Simulation summary

crystal; case; method; H–Cl distance (bond formed in the reaction) [Å]; Mayer bond order of the H–Cl bond formed in the reaction
the reactant complex of the gas-phase protolysis RuCl4 + H2O2 → Ru(OOH)Cl3 + HCl; singlet; ωB97X-D3(BJ); 2.27; 0.07
pre-reactive complex for the protonolysis reaction Mo(NH2)3Cl2 + NH3 → Mo(NH2)4Cl + HCl in the gas phase; doublet; ωB97X-D3(BJ); 2.68; 0.00